Formula	Space group	Method	Remark	Static permittivity
La15GdO24	C2	r2SCAN and HSE06	-	16.9
MnInCr₂O₆	P1, #1	r2SCAN+U and HSE06	-	12.2
double perovskite Ba₂MnWO₆	Fm3̄m, #225	PBEsol+U	-	34.8
Sr₃SmRhO₆	R3̄c, #167	DFT (r2SCAN)	-	14.1
Ba4MgGe2N6	Fddd	DFT (r2SCAN)	-	30.7
Cs₃V₂Cl₉	P6₃/mmc, #194	r2SCAN+U+rVV10 and HSE06	-	5.5
SrY₂PdO₅	P4/mbm, #127	DFT (r2SCAN)	has imaginary modes	47.6
Ba₂AuInO₄	P4/mmm, #123	DFT (r2SCAN)	-	19.4
Rb₂Cu(H₂P₂O₇)₂·2H₂O	P1̄, #2	r2SCAN and HSE06	-	5.2
K2(OH)Br	P21/m	DFT (r2SCAN)	-	5.7
SnVO₄	Cmmm, #65	r2SCAN+U and HSE06	-	40.6
Y₂CBr₂	R3̄m, #166	r2SCAN and r2SCAN+rVV10	-	24.6